Computed values

When Hf2ZrTiSi4 (Pm) (+0.8% biaxial strain in the (010) plane) is calculated with RPBE, the mean density of states in a window of roughly ±0.2 eV centred on E_F is 0.273 states/eV per atom.
Measurements on Pt (Fm-3m) find a shear modulus of 61 GPa (fcc, commercial purity), a Young's modulus of 173 GPa (fcc), a C11 of 346.7 GPa (fcc, 298 K) and a C12 of 250.7 GPa (cubic, single crystal). We ran GGA-PBE on platinum and found that its mean density of states in a window of roughly ±0.2 eV centred on E_F is 1.884 states/eV per atom, its mean Fermi speed is 4.061 10⁵ m/s, its G_H is 58.68 GPa, its isotropic Young's modulus in the Voigt–Reuss–Hill (VRH) scheme is 163.3 GPa, its elastic tensor component C11 is 311.2 GPa and its elastic tensor component C12 is 220.0 GPa.
We ran r²SCAN on orthorhombic Cu4NbTi (Amm2) ((001) biaxial strain, ε = +0.5%) and found that its mean density of states in a window of roughly ±0.2 eV centred on E_F is 0.534 states/eV per atom, its elastic strain energy is 0.261 meV per atom and its average of the two in-plane principal stresses (tension taken as positive) is 0.936 GPa.
We ran r²SCAN on Zr3Nb3SnSb (R3) (+3.38% shear strain between [1-100] and [0001]) and found that its mean density of states in a window of roughly ±0.2 eV centred on E_F is 1.190 states/eV per atom.